Simulation summary

According to r2SCAN meta-GGA, the Au_Ge + Ge_Au antisite pair in BaAu3Ge in P4/nmm, #129 (charge: 0) has a site-exchange energy for two neighboring atoms of 0.25 eV.
At the r2SCAN meta-GGA level, the In_Rh + Rh_In antisite pair in B2 RhIn (charge: 0) shows a site-exchange energy for two neighboring atoms of 3.42 eV.
According to r2SCAN meta-GGA, the Au_Sc + Sc_Au antisite pair in CsCl-type ScAu (charge: 0) has a site-exchange energy for two neighboring atoms of 1.99 eV.
According to r2SCAN meta-GGA, the Ga_Ge + Ge_Ga antisite pair in Ga2GeO4 in Ama2, #40 (charge: 0) has a site-exchange energy for two neighboring atoms of 1.33 eV.
At the r²SCAN+rVV10 level, the In_Sb + Sb_In antisite pair in InSbSe2 in R-3m, #166 (charge: 0) shows a site-exchange energy for two neighboring atoms of 0.58 eV.
According to r2SCAN meta-GGA, Co and Ga on each other's sites in Zr6CoGa2 in P-62m (charge: 0) has a site-exchange energy for two neighboring atoms of 1.09 eV.
At the r2SCAN meta-GGA level, Al and Ti on each other's sites in Ti2AlN in R3m (charge: 0) shows a site-exchange energy for two neighboring atoms of 2.59 eV.
At the r²SCAN+U level, Cr and Te on each other's sites in LaCrTeO6 in P-31c (charge: 0) shows a site-exchange energy for two neighboring atoms of 2.49 eV.
According to r2SCAN meta-GGA, Al and B on each other's sites in PKU-5 (Al4B6O15) (charge: 0) (remark: ends as another defect, in which an exchanged atom lies far from the site that it was given) has a site-exchange energy for two neighboring atoms of 2.99 eV.
According to r2SCAN meta-GGA, the S_Zn + Zn_S antisite pair in 4H-ZnS in P6_3mc, #186 (charge: 0) has a site-exchange energy for two neighboring atoms of 7.55 eV.
At the r2SCAN meta-GGA level, the Co_Mg + Mg_Co antisite pair in C14 MgCo2 in P6_3/mmc, #194 (charge: 0) shows a site-exchange energy for two neighboring atoms of 1.18 eV.
At the r²SCAN+U level, the Mg_Ti + Ti_Mg antisite pair in MgTi2O4 in I4_1/a, #88 (charge: 0) shows a site-exchange energy for two neighboring atoms of 0.72 eV.